Q: What does HSE06 give for Ti on Hf's site next to interstitial F in monoclinic HfO2 in P21/c (in its lowest form at each charge) (remark: the pair may not be bound; the supercell may bias an open shell's anisotropy; it may have changed its form; not checked against measurements)?
A: The ΔE_form (+2% biaxial strain, (001) plane, q = -3, EF at VBM) is -271 meV.

Q: What does HSE06 give for P_Si-V_O in alpha-quartz SiO2 (most favourable atomic arrangement for each defect charge) (remark: the supercell may bias an open shell's anisotropy; it may have changed its form; not checked against measurements)?
A: The change in defect formation energy at +2% biaxial strain in the (001) plane for charge state 0 is -62 meV.

Q: What does HSE06 give for N_C-V_C in 4H-SiC (most favourable atomic arrangement for each defect charge) (remark: a charge isn't stable at this strain; not checked against measurements)?
A: The change in defect formation energy at +2% biaxial strain in the (001) plane for charge state 0 is 509 meV.